NaLi3Be2Te4 (space group Cm)
functional: DFT (PBEsol)
me*: 0.74 m₀

Sn₂Bi₂Te₂S₃ (space group Cm)
functional: N12
me*: 0.34 m₀

BiSeI (bismuth selenoiodide) (space group P6₃mc)
functional: vdW-DF-cx
me*: 0.72 m₀

HgCd₆SeTe₆ (space group R3m)
functional: r2SCAN meta-GGA
me*: 0.06 m₀